First-principles data

Within PBE0-D3(BJ), the gas-phase reaction ZrI4 → ZrI3 + I (remark: not checked against measurements) is found to have a reaction enthalpy at 298 K of 327.2 kJ/mol and a reaction entropy at 298 K and 1 bar of 150 J/(mol K).
the gas-phase reaction Ni(iPr-dad)2 → Ni(iPr-dad) + iPr-dad (iPr-dad: 1,4-diisopropyl-1,4-diazabutadiene) was studied in optB88-vdW//PBE0-D3(BJ) (remark: not checked against measurements; a ground state's spin is unsure), where its reaction enthalpy at 298 K equals 282.2 kJ/mol.
the gas-phase reaction In(NEtMe)3 + NH3 → In(NH2)(NEtMe)2 + HNEtMe was studied in ωB97M(2)//PBE0-D3(BJ) (remark: not checked against measurements), where its reaction enthalpy at 298 K equals -1.5 kJ/mol.
Within PBE0-D3(BJ), the gas-phase reaction SiH4 + H2S → SiH3(SH) + H2 (remark: not checked against measurements) is found to have a reaction enthalpy at 298 K of -38.3 kJ/mol and a reaction entropy at 298 K and 1 bar of -7 J/(mol K).